Calculated properties

compound & space group & case & method & CBM effective mass [m_e] & measured \\
\hline
CuGaS₂ & No. 166 & - & mBEEF & 0.34 & CuGaS2 (I-42d): electron mass = 0.13 m_e (phase-shift-difference) \\
PbS₂Sn & No. 38 & -1% isotropic strain within the (001) plane & DFT (r2SCAN) & 0.21 & - \\
Cu₂HgS₂SeSiTe & No. 1 & -1.5% isotropic strain within the (001) plane & DFT (r2SCAN) & 0.12 & - \\
Na₄O₅Te & No. 79 & - & hybrid DFT (HSE06) & 0.48 & - \\